First-principles data

Q: What does DFT-LDA give for wurtzite-type AlN with lanthanum substituted on 8.33% of the cation sites (fully relaxed, single Al44La4N48 SQS) (remark: the same calculation in HSE06 missed its lab check)?
A: The computed band gap Eg (counting any defect levels) is 2.91 eV.

Q: What does r2SCAN+rVV10 give for wurtzite-type GaN with zinc substituted on 8.33% and zirconium on 8.33% of the cation sites ((0001)-oriented film at 0% biaxial strain, single Ga40Zn4Zr4N48 special quasirandom structure)?
A: The (Z*11 + Z*22)/2 of N, mean, with axis 3 along c is -2.71 e and the mean Born effective charge of nitrogen parallel to the c axis is -2.88 e.

Task: estimate the ωB97M-V/SMD//B3LYP-D4 result for the Ge–H bond-breaking reaction of GeF3-H with HF in water (1 M etchant, 3 more waters treated explicitly, associative channel) (remark: this method missed its lab check).
Answer: ΔG of the reactant complex vs. separated reactants (25 °C) 31.6 kJ mol⁻¹, G(first intermediate, adduct) − G(separated reactants) at 25 °C 13.0 kJ mol⁻¹, ΔG(TS2, Ge–F formation + H transfer) vs. separated reactants at 25 °C 50.3 kJ mol⁻¹, Gibbs free energy of the second intermediate (adduct) relative to the separated reactants at 25 °C 10.2 kJ mol⁻¹, Gibbs energy of the third transition state relative to the separated reactants (Ge-H breaks and H transfer, 25 °C) 84.1 kJ/mol and relative Gibbs energy of the post-reaction complex (25 °C, separated reactants as zero) -29.4 kJ mol⁻¹

Task: estimate the r2SCAN meta-GGA result for a Ga atom (neighbours O at 1.83, 1.86 and 1.88 Å; H at 1.57 Å; nearest metal Zn at 2.96 Å; 1.57 Å from the defect) at an O vacancy holding two H (charge +2; as one H on metal and a hydroxyl; the missing O was bonded to 2 Ga and 2 Zn; nearest metals Ga at 1.8 Å, Zn at 2.2 Å, Ga at 2.3 Å, Zn at 2.5 Å and Ga at 3.2 Å) in amorphous Ga-Zn oxide (Ga:Zn = 5:1) (remark: such values missed their lab check; a learned potential made the glass).
Answer: ⁷¹Ga quadrupole coupling C_Q (eQV_zz/h) 21.2 MHz and quadrupole asymmetry parameter η 0.82

Q: What does transition-state theory on r2SCAN-D4//PBE0-D3(BJ) give for the gas-phase reaction RuF5 + H2 → RuHF4 + HF (remark: not checked against measurements; oxidative addition wasn't searched)?
A: The log10 of the pseudo-first-order rate coefficient (s⁻¹) at 200 °C under 100 Pa of the co-reactant is -0.3, the log10 of the pseudo-first-order rate coefficient (s⁻¹) at 300 °C under 100 Pa of the co-reactant is 0.4 and the log10 of the pseudo-first-order rate coefficient (s⁻¹) at 400 °C under 100 Pa of the co-reactant is 0.9.

Q: What does PW6B95-D3(BJ)//ωB97X-D3(BJ) give for an intermediate of the gas-phase ligand exchange InF3 + Al(CH3)2Cl → InClF2 + Al(CH3)2F (singlet, with both the old and the new bonds) (remark: not checked against measurements)?
A: The ΔH_298 with respect to the isolated reactants is -207.7 kJ mol⁻¹.

Task: estimate the ωB97M(2)//PBE0-D3(BJ) result for the gas-phase reaction MoO2Br2 → MoO2Br + Br (remark: not checked against measurements).
Answer: molar reaction enthalpy at 298 K 354.9 kJ mol⁻¹

Q: What does ωB97M-V//ωB97X-D3(BJ) give for gaseous SeO3 (name: selenium trioxide) (remark: not checked against measurements)?
A: The ionization energy (adiabatic) is 12.50 eV, the E(neutral) − E(anion) with both at the neutral equilibrium geometry is 1.57 eV and the E(neutral) − E(anion) at the anion's equilibrium geometry is 4.31 eV.

Q: What does r2SCAN meta-GGA give for Mg replacing Si complexed with B replacing Si in α-quartz SiO2 [P3221, #154] (charge 0, C1 symmetry, local vibrational mode: the 3rd highest of 4, in a phonon gap) (remark: its lab check passed, but had no case like this; may lie within the host's longitudinal optical band)?
A: The harm. freq. is 911 cm-1 and the harmonic local-mode frequency with boron-10 substituted for the defect's boron-11 atom is 917 cm-1.

Q: What does a mean-field microkinetic model on r2SCAN+rVV10//rev-vdW-DF2 (worse than guessing on published processes) give for IrSi thermal ALD (IrCp(CO)2 → SiH3Cl) on IrSi(011) (Si-terminated, b < a < c) (doses: 10 Pa for 2 s then 100 Pa for 10 s, with 5 s purges) (remark: this model missed its lab check; growth from the precursor alone may be false; the precursor already loosens a ligand as it lands; the model has no sink for the precursor's carbon, so any that stays limits growth; some by-products' volatility is assumed; self-limited growth, off the film's composition, with solid SiC favoured)?
A: The net Ir atom uptake per ALD cycle at 400 °C is 2.4 atoms/nm² and the net Si atom uptake per ALD cycle at 400 °C is 4.1 atoms/nm².

Q: What does GGA-PBEsol give for P6_3mc ZnO (film orientation (0001), biaxial strain ε = -2%) (remark: the same calculation in HSE06 missed its lab check)?
A: The computed band gap Eg is 0.69 eV.

Q: What does r2SCAN meta-GGA give for a Ga atom (bonded to 5 O; 3.64 Å from the defect) at interstitial H (charge +1; as a hydroxyl; nearest metals Ga at 2.6 Å, In at 2.6 Å, Zn at 2.6 Å, Zn at 2.9 Å and Ga at 3.2 Å) in amorphous InGaZnO4 (remark: such values missed their lab check; a learned potential made the glass; includes a lasting rearrangement of the glass)?
A: The ⁷¹Ga quadrupole coupling C_Q (eQV_zz/h) is 18.0 MHz and the quadrupole asymmetry parameter η is 0.30.

Q: What does r2SCAN ΔSCF on r2SCAN+rVV10 geometries give for a Bi atom (bonded to 3 O) of gaseous tris(tert-butoxo)bismuth (Bi(OtBu)3) (gas phase, single molecule) (remark: its lab check passed, but lacked some of these elements)?
A: The core-level Bi 4f7/2 binding-energy shift (relative to Bi bonded to 3 C in gaseous BiMe3) is 1.17 eV, the initial-state part of the Bi 4f7/2 shift (relative to Bi bonded to 3 C in gaseous BiMe3) is 1.26 eV and the final-state (screening) part of the Bi 4f7/2 shift (relative to Bi bonded to 3 C in gaseous BiMe3) is -0.09 eV.

Q: What does r2SCAN+rVV10//rev-vdW-DF2 give for SiH4* dissociation to SiH3* + H* on (CH3)3CN/Mo(110) with 1.7 (CH3)3CN species/nm² (periodic surface cell of 1.75 square nanometres) (remark: the same calculation in rev-vdW-DF2 missed its lab check on clean surfaces' barriers; no saddle was found on the path)?
A: The apparent activation energy along the proposed path, relative to the reactant in the gas phase is -2.92 eV.

Task: estimate the LAK on r2SCAN geometries result for an In atom (bonded to 6 O; 2.35 Å from the defect) at an O vacancy (charge +2; the missing O was bonded to 4 In; nearest metals In at 2.0 Å, In at 2.4 Å, In at 2.5 Å, In at 2.7 Å and In at 3.2 Å) in amorphous In2O3 (remark: such values missed their lab check, which had only other elements; a learned potential made the glass; includes a lasting rearrangement of the glass).
Answer: ¹¹⁵In quadrupolar coupling constant C_Q 290 MHz

Q: What does PBE0-D3(BJ)//ωB97X-D3(BJ) give for gaseous TiBr4 (name: titanium tetrabromide) (remark: not checked against measurements)?
A: The ionization energy (adiabatic) is 10.17 eV, the E(neutral) − E(anion) with both at the neutral equilibrium geometry is 2.49 eV, the EA_adiab is 2.97 eV and the E(neutral) − E(anion) at the anion's equilibrium geometry is 3.28 eV.